## cesium holmium zinc telluride CsHoZnTe3 [#63]
Boltzmann equation in r2SCAN results
wave-like tunneling fraction of the lattice thermal conductivity at 300 K from the Boltzmann transport equation with r2SCAN: 8.10 %
ratio of largest to smallest principal lattice thermal conductivity at 300 K from the phonon Boltzmann equation at the r²SCAN level: 4.22
κ_lat along the lowest-conductivity axis (T = 300 K, BTE, r²SCAN): 0.35 W m⁻¹ K⁻¹
r2SCAN average phonon linewidth-to-frequency ratio at 300 K: 2.6 %
lattice thermal conductivity (κxx + κyy + κzz)/3 at 300 K in r2SCAN: 0.895 W m⁻¹ K⁻¹

## Sr-Ca-Au compound Sr3CaAu [#8]
Meep, on r2SCAN results
dense L/S contrast of the mask: 96.2 %
two-pitch best-focus delta of the mask: 13.4 nm

## hafnium silicide Hf3Si2 [#127], (111) face
DFT-r2SCAN results
work function φ: 4.18 eV

## magnesium aluminum nitride Mg3Al2N4 [#15]
Boltzmann equation in the hybrid HSE06 results
relative coherence contribution to the lattice thermal conductivity at 300 K (BTE, HSE06): 10.63 %
max-to-min anisotropy ratio of the phonon thermal conductivity at 300 K from HSE06 BTE calculations: 1.42
lattice contribution to the thermal conductivity at 300 K, minimized over direction (Boltzmann equation, HSE06 hybrid functional): 7.49 W m⁻¹ K⁻¹
mean relative phonon linewidth at 300 K (BTE, HSE06): 1.99 %
orientation-averaged phonon thermal conductivity at 300 K calculated with the HSE06 hybrid functional: 8.9 W m⁻¹ K⁻¹

## MgHgSe2 [Pmn21]
AMSET without the carriers' screening of phonons (r2SCAN's bands fitted to HSE06's, with spin-orbit coupling) results
fraction of hole scattering due to polar phonons in the pure crystal at 300 K: 95 %
AMSET peak σS² along the most favorable axis divided by σS² along the least favorable axis at equal p-type doping and 300 K: 107.2
p-type PF_max (AMSET, best axis, 300 K): 11.2 μW/(cm K²)
σ (p = 10¹⁹ cm⁻³, 300 K, AMSET): 26 S/cm
AMSET carrier mobility at a p-type doping level of 10¹⁹ cm⁻³ and T = 300 K: 17 cm²/(V s)

## sodium terbium oxide NaTbO2 [#141], temperature: 300
DFT-HSE06 results
phonon thermal conductivity along c at 300 K from Boltzmann transport calculations with the HSE06 hybrid functional: 6.10 W m⁻¹ K⁻¹

## ordered CuGa0.5Al0.5S2 [#82]
DFT-HSE06 results
computed min. direct gap: 2.61 eV
computed energy gap including spin-orbit interaction: 2.60 eV
volumetric mass density: 3.88 g/cm3
decomposition energy ΔEd (compound minus competing phases): 1 meV/atom

## CaTlPb2 [P42/mmc]
DFT-r2SCAN results
enthalpy of formation: -0.36 eV/atom

## rubidium lanthanum sulfide RbLaS4 [#125], temperature: 900, bands: hse06, carriers: holes, doping: 19
AMSET without the carriers' screening of phonons (r2SCAN's bands fitted to HSE06's, with spin-orbit coupling) results
AMSET-calculated hole mobility μh at 900 K: 5 cm²/(V s)
hole mobility μh at 900 K along the second-highest-mobility axis (AMSET): 8 cm²/(V s)
fraction of hole scattering due to polar phonons in the pure crystal at 900 K: 97 %
Fröhlich scattering rate for holes in the pristine material at 900 K: 484.9 per ps
AMSET carrier mobility at a p-type doping level of 10¹⁹ cm⁻³ and T = 900 K: 5 cm²/(V s)
σ (p = 10¹⁹ cm⁻³, 900 K, AMSET): 8 S/cm

## (102) ordered HgTe0.25Se0.25S0.5 surface [#121]
r2SCAN+rVV10 results
surface energy γ: 0.29 J/m2

## ZrNbSi [I4/mmm]
DFT-r2SCAN results
bulk modulus B0: 156 GPa

## CaB2C6 [Cccm]
r2SCAN+rVV10 results
volumetric mass density: 2.16 g/cm3
atomization energy per atom: 7.00 eV/atom
electronic density of states at the Fermi level N(EF): 0.003 per eV per atom

## magnesium gallium telluride MgGa2Te4 [#82]
r2SCAN+rVV10 results
volume: 31.9 Å³/atom

## monoclinic fergusonite LuNbO4
Boltzmann equation in r2SCAN results
wave-like tunneling fraction of the lattice thermal conductivity at 300 K from the Boltzmann transport equation with r2SCAN: 8.39 %
r2SCAN anisotropy ratio (max/min) of the lattice thermal conductivity κL at 300 K: 1.37
lowest directional κL at 300 K (r2SCAN): 4.06 W m⁻¹ K⁻¹
r2SCAN average phonon linewidth-to-frequency ratio at 300 K: 2.5 %
average lattice thermal conductivity at 300 K from the Boltzmann transport equation with r2SCAN: 4.96 W m⁻¹ K⁻¹

## coesite (SiO2) [C2/c]
DFT-r2SCAN results
highest principal lattice thermal conductivity (LTC) at 300 K from an r2SCAN phonon BTE calculation: 11.65 W m⁻¹ K⁻¹

## chromium gallium carbide Cr3GaC2 [#194]
DFT-PBEsol results
maximum local magnetic moment: 0.63 μ_B
volume magnetization μ0M: 0.29 T
magnitude of the spin polarisation P at the Fermi energy: 7 %
energetic preference for ferromagnetism over the lowest-lying alternative ordering: 5 meV per magnetic atom

## ordered SrSe0.25S0.75 [#12]
derived from AMSET without the carriers' screening of phonons (r2SCAN's bands fitted to HSE06's, with spin-orbit coupling), and from the phonons' Boltzmann equation (r2SCAN+rVV10) results
ZT at optimal n-type doping (T = 300 K, calculated κL): 0.018

## scandium hafnium selenide Sc2HfSe4 [#65], (201) face
DFT-r2SCAN results
surface energy γ: 0.46 J/m2

## tin arsenide SnAs [#221]
DFT-r2SCAN results
computed band gap: 0.00 eV

## GeMoO4 [#109]
DFT-HSE06 results
volume: 10.3 Å³/atom

## Tb-Cd compound TbCd3 [#194]
DFT-r2SCAN results
bulk modulus B0: 64 GPa

## BaBi2O6 [P-31m]
PBE0 results
static dielectric constant ε0: 11.2

## sodium copper oxide Na4CuO3 [#9]
r2SCAN+U with independent particles and r2SCAN+U's gap, at long wavelengths results
static birefringence Δn (IPA): 0.231
static refractive index in the independent-particle approximation: 1.84

## Os2AuBe3 [P4/mmm]
DFT-r2SCAN results
enthalpy of formation: -0.11 eV/atom

## gallium aluminum nitride GaAl2N3 [#36], temperature: 300
DFT-r2SCAN results
highest principal lattice thermal conductivity (LTC) at 300 K from an r2SCAN phonon BTE calculation: 118.82 W m⁻¹ K⁻¹
directionally averaged lattice thermal conductivity κl at 300 K for a monoisotopic composition (Peierls–Boltzmann equation, r2SCAN): 115.86 W m⁻¹ K⁻¹
four-phonon contribution to the total scattering rate of heat-carrying phonons at 300 K (BTE, r2SCAN): 1.7 %
Λ50 at 300 K (phonon BTE, r2SCAN): 662.0 nm
a-axis lattice thermal conductivity at 300 K (r2SCAN, phonon BTE): 103.86 W m⁻¹ K⁻¹
component of the lattice thermal conductivity tensor along b at 300 K (DFT-r2SCAN, BTE): 112.66 W m⁻¹ K⁻¹

## chromium bromide CrBr3 [#193]
r2SCAN+U+rVV10 results
modulus of rigidity: 7 GPa
elastic modulus: 19 GPa

## AgCuZnSiTe4 [I-4]
DD-RSH-CAM with spin-orbit coupling results
computed DD-RSH-CAM direct–fundamental gap difference Eg,dir − Eg: 0.00 eV

## zinc vanadium nitride Zn2VN3 [#36]
r2SCAN+rVV10 results
enthalpy of formation: -0.64 eV/atom

## Y-Mo-Ru compound Y2MoRu3 [#194]
r2SCAN with the coupling to phonons results
electronic heat capacity coefficient γel (r2SCAN functional): 19.52 mJ/(mol K²)

## chalcopyrite CuGaS2 [#122]
an optimally tuned hybrid with spin-orbit coupling results
computed band gap: 2.33 eV
lab value: band gap = 2.43 eV

## KSc(CO3)2 [#148]
DFT-r2SCAN results
volumetric mass density: 2.65 g/cm3
decomposition energy ΔEd (compound minus competing phases): -97 meV/atom
atomization energy per atom: 5.96 eV/atom

## ordered Hg0.4Cd0.4Zn0.2Te [#119]
AMSET without the carriers' screening of phonons (r2SCAN's bands fitted to HSE06's, with spin-orbit coupling) results
fraction of hole scattering due to polar phonons in the pure crystal at 900 K: 92 %
AMSET peak σS² along the most favorable axis divided by σS² along the least favorable axis at equal p-type doping and 900 K: 4.7
p-type PF_max (AMSET, best axis, 900 K): 15.0 μW/(cm K²)
σ (p = 10¹⁹ cm⁻³, 900 K, AMSET): 21 S/cm
AMSET carrier mobility at a p-type doping level of 10¹⁹ cm⁻³ and T = 900 K: 13 cm²/(V s)